First-principles data

* C10H6B2F4N4 (C2/m), at 2 GPa: HISS electron effective mass 3.08 m0
* monoclinic K4HClBr2 (P2/m, No. 10): HSE06 hybrid DFT calculated smallest valence-to-conduction band gap at the same k-point 5.151 eV
* tetragonal Ba4Mg3Cu (P4/mmm, No. 123): PET-OMAD-S (machine-learned potential) Voigt–Reuss–Hill shear modulus 9.71 GPa, isotropic Young's modulus in the Voigt–Reuss–Hill (VRH) scheme 24.83 GPa, elastic stiffness c11 26.07 GPa, elastic stiffness c12 12.43 GPa, elastic stiffness c13 15.28 GPa, elastic stiffness c33 32.10 GPa
* TiWS3Se (P3m1): HSE06+D3(BJ) calculated VBM–CBM gap 0.00 eV
* Ir3Te4 (R-3m), -0.8% biaxial strain in the (11-20) plane: DFT (PBEsol) V/N 22.6 Å³ per atom
* Nb8Re (I4/mmm), at 12 GPa: optB88-vdW average DOS within approximately ±0.2 eV of the Fermi level 1.034 states/eV per atom
* monoclinic TiPdZn6 (C2/m, No. 12), on the lattice of TiPdAu6: DFT-LDA average DOS within approximately ±0.2 eV of the Fermi level 0.691 states/eV per atom
* C4O2S4 (P21/c), at 1.5 GPa: HSE06+D3 longest O–neighbour distance in the first coordination sphere 1.211 Å, volumetric strain -12.22 %